Crystal & Case & Functional & Remark & Binding energy (positive if bound) relative to 3 separate atoms of interstitial H 5.1 Å into the GaN (Fermi level at the CBM of GaN) [eV] \\
\hline
a Ga vacancy with added 3 H near the interface of Al2O3 on GaN(0001) & 0.8 Å into the GaN from interface 1, the Ga face, (0001), of GaN against Al2O3 & HSE06 hybrid DFT & one site in one model; includes a wider rearrangement of the stack; not checked against measurements & 7.97 \\